First-principles data

## Bi2Si3O9 (space group P63/m)
DD-RSH-CAM results
theoretical VBM–CBM gap: 6.48 eV

## orthorhombic Ag4Ni (space group Immm, No. 71), fixed AuAg4 cell
HSE12 results
theoretical VBM–CBM gap: 0.00 eV

## orthorhombic MoZr2Ge6 (space group C222, No. 21)
DFT-HSE06 results
theoretical VBM–CBM gap: 0.00 eV

## monoclinic C3H9ClSn (space group P2_1/m, No. 11), 1 GPa
HSE06+D3 results
theoretical VBM–CBM gap: 6.16 eV

## rhombohedral BiScPb2O6 (space group R-3, No. 148)
optPBE-vdW results
theoretical VBM–CBM gap: 1.65 eV

## orthorhombic ordered Fe2Si1.5Ge1.5 (space group C222, No. 21), under uniaxial strain of +1.5% in the [001] direction
DFT-PBEsol results
theoretical VBM–CBM gap: 0.15 eV

## Hf6MoCu (space group Pmmm), on the lattice of Ti6MoCu
DFT-r2SCAN results
theoretical VBM–CBM gap: 0.00 eV

## trigonal Ge3S2Se2Te2 (space group P3m1, No. 156)
vdW-DF results
theoretical VBM–CBM gap: 0.00 eV

## rhombohedral Ta6PbC3Ge4 (space group R3m, No. 160)
DFT (LDA) results
theoretical VBM–CBM gap: 0.00 eV

## A15 V3Ge (space group Pm-3n), +1.5% uniaxial strain along [110]
DFT-PBEsol results
theoretical VBM–CBM gap: 0.00 eV
lab value: unstrained V3Ge (A15, Pm-3n): band gap 0 eV (a metal, no gap)

## tetragonal Zr2Sr2N5 (space group P4/mmm, No. 123)
DFT (LDA) results
theoretical VBM–CBM gap: 0.00 eV

## tetragonal ordered Si0.5Ge0.5 (space group I-4m2, No. 119)
DFT-r2SCAN results
theoretical VBM–CBM gap: 0.00 eV
lab value: Si0.5Ge0.5 (alloy, amorphous): optical gap 1.43 eV (film, hydrogenated a-Si,Ge:H, about 50 at.% Ge, magnetron sputtered, Tauc plot)

## trigonal Mo4Ti5 (space group P-3m1, No. 164)
HSE03 results
theoretical VBM–CBM gap: 0.00 eV

## monoclinic Sn2As3O10 (space group Cm, No. 8), fixed Sn2P3O10 cell
DFT (LDA) results
theoretical VBM–CBM gap: 0.00 eV

## tetragonal Ag2Pd5Te (space group I4mm, No. 107)
DFT-HSE06 results
theoretical VBM–CBM gap: 0.00 eV

## hexagonal ordered TiP0.5Sb0.5 (space group P6_3/mmc, No. 194), under uniaxial strain of +1% in the [11-20] direction
HSE12s results
theoretical VBM–CBM gap: 0.00 eV

## triclinic C14N2H6SeS (space group P1, No. 1), 3 GPa
HSE06+D3(BJ) results
theoretical VBM–CBM gap: 2.12 eV

## trigonal Sn2AlCo2 (space group P-3m1, No. 164), -1% (10-10) biaxial strain
DFT-PBEsol results
theoretical VBM–CBM gap: 0.00 eV

## Ga3AlN3P (space group Imm2), Cm order with 42% unlike pairs
DFT-r2SCAN results
theoretical VBM–CBM gap: 0.00 eV

## triclinic C13H16Ru (space group P-1, No. 2), 2 GPa
HSE06+D3(BJ) results
theoretical VBM–CBM gap: 4.27 eV

## monoclinic ordered InTe0.25S0.75 (space group C2/m, No. 12), Cm-type order, 0% pairs of dissimilar atoms
DFT-HSE06 results
theoretical VBM–CBM gap: 1.45 eV

## orthorhombic Cu7Rh2 (space group Fmmm, No. 69)
HISS results
theoretical VBM–CBM gap: 0.00 eV

## orthorhombic InScAg2S4 (space group P222_1, No. 17)
DFT (LDA) results
theoretical VBM–CBM gap: 1.14 eV

## monoclinic Mo3S4Se2 (space group Cm, No. 8)
OFR2 results
theoretical VBM–CBM gap: 1.00 eV